DFT results

## trigonal ScInAlN3 (P3m1), Ti dopant on an In site, -1.5% biaxial strain in the (0001) plane, 1/4 doping
DFT (PBEsol) results
remark: doubtful
net spin moment of the cell: 0.120 μB
largest spin moment on one atom: 0.077 μB

## PtPdSi2 (Pmc21), (010) surface, 6.0 Å film
DFT (PBEsol) results
work function: 4.94 eV

## orthorhombic CaCl2 (Pnnm), (010) facet, 16.2 Å thin film
r²SCAN+D3(BJ) results
electron affinity: 2.28 eV

## FeSe (P4/nmm)
LAK results
remark: doubtful: a missing or small moment may come from starting with too little spin, or none
density of states within about 0.4 eV of the Fermi level: 0.730 states/eV per atom

## HfSiC2 (P63mc)
DFT (PBEsol) results
computed smallest direct gap: 1.042 eV

## trigonal ScAlSe3 (P3m1)
DFT-LDA results
formation energy: -1.27 eV per atom

## tetragonal BaPbSn2O6 (I-42m), (100) facet, 5.8 Å thin film
DFT (PBEsol) results
ionization potential: 4.98 eV

## monoclinic BaNi2As2 (C2/m), (001) facet, 11.7 Å thin film
DFT (PBE) results
remark: doubtful: it includes the strain energy of another functional's geometry
surface energy: 0.56 J/m²

## K4HgP2 (R-3m), Na substituting for K (10-fold site), 1 in 16
DFT (r2SCAN) results
lattice constant a: 5.632 Å
lattice constant c: 26.89 Å
mean distance from the doped site to its 10 nearest neighbours: 3.587 Å
change in volume per atom: -1.687 %

## cubic TiO (Pm-3m), F dopant on an O site, 1 in every 12 substituted
SevenNet-l3i5 (machine-learned potential) results
substitution energy: 0.10 eV

## cubic AuBe (P213), (001) facet, 9.3 Å thin film
DFT (PBE) results
remark: doubtful: it includes the strain energy of another functional's geometry
surface energy: 1.47 J/m²

## orthorhombic In3PSb2 (Pmm2)
SevenNet-l3i5 (machine-learned potential) results
shear modulus (Hill average): 17.46 GPa
Young's modulus (Hill average): 46.14 GPa
highest zone-centre vibration of the computed cell: 297.0 cm⁻¹
Poisson's ratio (Hill average): 0.321
Vickers hardness (empirical estimate): 2.637 GPa
longitudinal speed of sound in a polycrystal: 3.572 km/s

## Ti2CrN3 (Immm)
PET-OMat-S (machine-learned potential) results
bulk modulus: 241 GPa

## CuAl2-type CrSb2 (I4/mcm), neutral vacancy on the Sb sublattice, in the chromium-rich limit, using a cell of 24 atoms
PET-OMat-S (machine-learned potential) results
formation energy: 1.38 eV

## WC-type NbN, (11-20) facet, 4.4 Å thin film
rev-vdW-DF2 results
work function: 4.08 eV
experimental value: NbN (phase not stated): work function = 3.92 eV

## rhombohedral Y2ScAlN4 (R3m)
DFT (PBE) results
shear modulus (Hill average): 101.0 GPa
Young's modulus (Hill average): 254.9 GPa
elastic constant C11: 318.9 GPa
elastic constant C12: 125.6 GPa
elastic constant C13: 85.92 GPa